Y₆Sr₂BaO₁₂ (#174), temp. 300 K by DFT (r2SCAN) → cubic anharmonicity of the forces at classical thermal amplitudes as a percentage of the harmonic term 16, percentage of the inverse lifetime of heat-carrying phonons due to four-phonon collisions 8, wave-like tunneling share of κL in percent 19
Si₂BAs (#122), temp. 300 K by DFT (r2SCAN) → cubic anharmonicity of the forces at classical thermal amplitudes as a percentage of the harmonic term 13, percentage of the inverse lifetime of heat-carrying phonons due to four-phonon collisions 4, wave-like tunneling share of κL in percent 0.00
HfY₂O₅ (#63), temp. 300 K by DFT (r2SCAN) → cubic anharmonicity of the forces at classical thermal amplitudes as a percentage of the harmonic term 14, percentage of the inverse lifetime of heat-carrying phonons due to four-phonon collisions 5, wave-like tunneling share of κL in percent 3
AlRuCoTi (#216), temp. 600 K by DFT (r2SCAN) → cubic anharmonicity of the forces at classical thermal amplitudes as a percentage of the harmonic term 13, percentage of the inverse lifetime of heat-carrying phonons due to four-phonon collisions 9, wave-like tunneling share of κL in percent 1
KMgMnCl6 (C2/c), at 300 K by r2SCAN+U+rVV10 → cubic anharmonicity of the forces at classical thermal amplitudes as a percentage of the harmonic term 23, percentage of the inverse lifetime of heat-carrying phonons due to four-phonon collisions 15, wave-like tunneling share of κL in percent 36
TlAgUSe3 (Cmcm), at 300 K by r2SCAN+rVV10 → cubic anharmonicity of the forces at classical thermal amplitudes as a percentage of the harmonic term 24, percentage of the inverse lifetime of heat-carrying phonons due to four-phonon collisions 27, wave-like tunneling share of κL in percent 13
VSe₃ (#11), temp. 600 K by r2SCAN+rVV10 → cubic anharmonicity of the forces at classical thermal amplitudes as a percentage of the harmonic term 27, percentage of the inverse lifetime of heat-carrying phonons due to four-phonon collisions 14, wave-like tunneling share of κL in percent 10
LaAsO₃ (#14), temp. 300 K by DFT (r2SCAN) → cubic anharmonicity of the forces at classical thermal amplitudes as a percentage of the harmonic term 15, percentage of the inverse lifetime of heat-carrying phonons due to four-phonon collisions 7, wave-like tunneling share of κL in percent 7